Calculations on Ge_La–V_O in A-type La2O3 (charge +3, on the O site with 6 La at 2.73 Å and the O site with 4 La at 2.37 to 2.45 Å) with r2SCAN yield a Bader charge of one O atom 4.7 Å from the defect center of -1.38 e, a Bader charge of one La atom 4.8 Å from the defect center of 2.09 e, a Bader charge of one O atom 5.0 Å from the defect center of -1.37 e, a Bader charge of one O atom 5.2 Å from the defect center of -1.37 e and a Bader charge of one La atom 5.4 Å from the defect center of 2.12 e. Calculations on B_Ge–S_Ge in Ge (at the measured lattice, charge 0, spin 1/2, about Cs symmetry, nucleus: Ge with 4 Ge at 2.45 Å, 6.12 Å from the atom with the most spin, mean of 2 alike) with PBEsol on HSE06 geometries (remark: the isotropic part lacks core polarization) yield an isotropic ⁷³Ge hyperfine constant of -10.5 MHz and an anisotropic ⁷³Ge hyperfine coupling constant b (A∥ = a + 2b) of -0.81 MHz. With r2SCAN, we obtain for a free-standing 1.05 nm thick (11-20) film of Pd2Al3 (space group P-3m1) (5 atomic layers, 300 K, current along [1-100]) (remark: not checked against measurements) a width-normalised ballistic conductance for a chemical potential shift of -0.2 eV of 8.03 G₀/nm, a width-normalised ballistic conductance for a chemical potential shift of -0.1 eV of 7.30 G₀/nm, a width-normalised ballistic conductance for a chemical potential shift of +0.1 eV of 6.23 G₀/nm and a width-normalised ballistic conductance for a chemical potential shift of +0.2 eV of 6.14 G₀/nm. With LC-ωPBE, we obtain for a Si dangling bond (backed by three Si, a centre of the Pb family) near the interface of interface between SiO2 and Si(001) (0.9 Å into the Si from interface 1, total charge 0, reaction: Si• + H2 → Si-H + H) (remark: one path at one site in one model; the same calculation in HSE06 missed its lab check) a reaction energy from isolated reactants to isolated products of 0.94 eV. With r2SCAN, we obtain for a Ga atom (bonded to 4 O; 2.28 Å from the defect) at an O vacancy (charge +2; the missing O was bonded to 3 Ga; nearest metals Ga at 1.7 Å, Ga at 2.3 Å, Ga at 2.3 Å, Ga at 3.4 Å and Ga at 3.6 Å) in amorphous indium gallium zinc oxide with an atomic ratio of In:Ga:Zn = 1:4:1 (remark: not checked against measurements; a learned potential made the glass; without the cell's charged background, about 0.2 eV higher per unit of positive charge; with the core hole its sign may differ) a Ga 1s BE shift (initial state only) vs. mean Ga BE of the defect-free film of 0.17 eV and a Ga 1s binding energy shift without final-state effects, relative to the same atom in the absence of the defect of 0.16 eV. Calculations on N_O–V_O in monoclinic Ga2O3 (on the O site with 4 Ga neighbours at a mean 2.01 Å and the O site with 3 Ga neighbours at a mean 1.87 Å, net spin 0 μB at charge +3 and 1 μB at charge +2) with HISS (remark: a lower electronic state was found; the pair isn't bound at some charges; from an extrapolated curve; such barriers missed their lab check, and real ones can be far lower) yield a classical electron capture barrier at charge +3 from the configuration coordinate diagram of 0.03 eV and a non-radiative electron-capture barrier by Marcus theory, starting from charge state +3 of 0.01 eV. Calculations on Zr_Hf in HfO2 (space group Pca21) with HSE06 (remark: a further charge may be stable) yield a highest stable charge state of 0.00 e. With r²SCAN+rVV10, we obtain for Ti_i in rock salt PbSe (space group Fm-3m) a QTAIM charge of the Ti atom with the defect in the +4 charge state of 1.62 e, a QTAIM charge of the Ti atom with the defect in the +3 charge state of 1.47 e and a QTAIM charge of the Ti atom with the defect in the +2 charge state of 1.41 e.